First-principles data

NbAu2 (P6/mmm) (12 GPa) was studied in vdW-DF-cx, where its frequency of the lowest Γ-point optical mode (negative values denote imaginary frequencies) equals 57.29 cm-1.